First-principles data

transition-state theory on r2SCAN+rVV10 (no better than guessing on published processes) gives the initial uptake of bis(2,4-dimethylpentadienyl)ruthenium with no inhibitor on clean Ru(0001) surface versus an a-TiO2 surface with 4.1 OH groups per nm² (precursor pressure of 10 Pa) (remark: this method missed its lab check on sticking probabilities; first steps on ideal surfaces, not a film's selectivity; one patch of a glass that a learned potential made; the limits are for a further step that takes 1 s or no time; this approach missed its lab check on selectivity; uptake on Ru(0001) may be too high) a lower bound on the orders of magnitude by which uptake is faster on Ru(0001) than on TiO2 at 150 °C of 0.0 and an upper bound on log10 of the uptake-rate ratio, Ru(0001) to TiO2, at 150 °C of 3.6.